Calculated properties

At the PW91 level, Au1 Pd1 (R3̄m, no. 166) (+0.5% isotropic strain within the (0001) plane) shows a density of states within about 0.2 eV of the Fermi level of 0.628 states/eV per atom and a mean Fermi velocity of 5.204 10⁵ m/s. At the PBE level, Co1 Mo1 Ni1 Si6 (P3m1, no. 156) shows a density of states within about 0.2 eV of the Fermi level of 0.321 states/eV per atom. According to optB88-vdW, Mo1 N2 Nb1 (Pmm2, no. 25) (-3.6% isotropic strain within the (001) plane) has a density of states within about 0.2 eV of the Fermi level of 0.391 states/eV per atom, an energy relative to the unstrained cell of 68.93 meV/atom and a mean in-plane stress, positive in tension of -30.06 GPa. According to PBE+D3(BJ), Cl1 Mo1 (R3̄m, no. 166) has a density of states within about 0.2 eV of the Fermi level of 1.018 states/eV per atom, a mean Fermi velocity of 2.365 10⁵ m/s, a Drude plasma energy (mean over directions) of 3.122 eV, a Drude plasma energy (in the basal plane) of 3.720 eV, a Drude plasma energy (along c) of 1.248 eV and a resistivity times mean free path, ρλ (mean over directions) of 13.79 10⁻¹⁶ Ω m². At the r²SCAN+SOC level, Pt2 Si1 (P6̄2m, no. 189) ((0001) biaxial strain, ε_∥ = -4.5%, ε_⊥ = 0) shows a density of states within about 0.2 eV of the Fermi level of 0.190 states/eV per atom, an energy relative to the unstrained cell of 110.0 meV/atom and a mean in-plane stress, positive in tension of -30.51 GPa. At the r2SCAN level, Ni1 O3 Sc1 (P4mm, no. 99) shows a density of states within about 0.2 eV of the Fermi level of 0.294 states/eV per atom. According to LDA, Co1 Cu1 In2 (P4/mmm, no. 123) (remark: not the ground state) has a density of states within about 0.2 eV of the Fermi level of 0.505 states/eV per atom, a mean Fermi velocity of 4.948 10⁵ m/s, a spin polarisation near the Fermi level of -20.04 % and a largest spin moment on one atom of 0.538 μB. According to PBE+U, ordered Cd₀.₅Zn₀.₅O (P6̄m2, no. 187) (remark: doubtful) has a density of states within about 0.2 eV of the Fermi level of 0.020 states/eV per atom.